Wulff shape of monoclinic (P21/c) HfO2, with water at a chemical potential of -1.5 eV from a free molecule's energy at 0 K, built from the faces (-101), (-111), (001), (010), (011), (100), (101), (110), (111) | r2SCAN+rVV10 (remark: not checked against measurements) | area share of the (-111) faces: 29 % | area share of the (111) faces: 20 % | area share of the (001) faces: 10 % | area share of the (100) faces: 6 % | area share of the (010) faces: 7 % | area share of the (-101) faces: 4 %